Calculated properties

Q: What does RPBE give for C diffusion along the (11-23)[1-100] symmetric tilt grain boundary in hcp Ru (remark: the same calculation in r2SCAN missed its lab check)?
A: The C_i migration barrier, [1-100] direction is 0.40 eV and the C_i migration barrier, [11-2-2] direction is 0.92 eV.

Task: estimate the DFT (PBEsol) result for C diffusion along the Σ5 (001) twist grain boundary in fcc Cu (remark: the same calculation in r2SCAN missed its lab check; may depend on the cell's width).
Answer: C_i migration barrier, [-130] direction 0.74 eV